CsTlClI in P4mm
functional: HSE06@PBE
theoretical band-gap energy: 3.06 eV

PdSeS in Pca21
functional: optB88-vdW
remark: doubtful: it includes the strain energy of another functional's geometry
ΔHf: -0.25 eV atom⁻¹

GeBiSbTe₄ in No. 160, two-dimensional crystal, layer number N = 1
functional: SCAN
remark: doubtful: it includes the strain energy of another functional's geometry
ΔHf: -0.05 eV atom⁻¹

Hf₂Zr₃S₁₀, As substitutional on S (As_S) (site 1 of 5) in a sheet, x_As = 5%
functional: DFT-PBE
remark: doubtful
net magnetic moment of the simulation cell (spin only): 0.333 μ_B
maximum atom-resolved spin moment: 0.079 μ_B